1. bismuth sulfide (Bi2S3) [P31c]: MN12-SX theoretical minimum direct energy gap 1.844 eV; vs measured: Bi2S3 (Pnma): smallest direct gap 1.7 eV (electrodeposited film)
2. SrAgBi [P-6m2]: WC DOS within ~0.2 eV of EF 0.264 states/eV per atom, mean Fermi velocity ⟨vF⟩ 3.951 10⁵ m/s